DFT results

When AlCuHg2Te4 (I-4) is calculated with r²SCAN+rVV10, the calculated band gap is 0.49 eV.
We ran r2SCAN meta-GGA on Mo15O47Pt (P1) and found that its volume is 13.7 A^3/atom.